First-principles data

Si(110) surface with each topmost Si atom bonded to one H atom, etch step (*Si)(*SiH)SiCl2 + HCl(g) → (*SiH)SiCl3 + *SiH (HCl breaking the Si-Si back bond; once the site has reacted with 1 HCl), simulation cell of 1.25 nm²
functional: HSE06-D3(BJ)//r2SCAN+rVV10
remark: r2SCAN+rVV10 missed its lab check on barriers
activation energy from the adsorbed state: 1.78 eV
ΔE$_{TS}$ vs. isolated reactants: 1.52 eV
reverse barrier height: 3.30 eV

α-cristobalite SiO$_{2}$(101) with 4.9 Q3 silanols (single Si-OH) per nm², reaction O-Sn(NMe2)3* + H → O-Sn(NMe2)2* + HNMe2 (ligand's removal by a hydrogen atom; following O-H* + Sn(NMe2)4 → O-Sn(NMe2)3* + HNMe2; the grafted Sn is bonded to one O of the surface), A = 1.63 nm² per surface cell
functional: RPBE//r2SCAN+rVV10
remark: not checked against measurements; a barrierless path may exist; a lower path may exist; the surface has already gained unpaired spins
activation energy from the adsorbed state: 0.68 eV
overall reaction barrier, maximum energy rise from any state to a subsequent state, including product desorption: 0.68 eV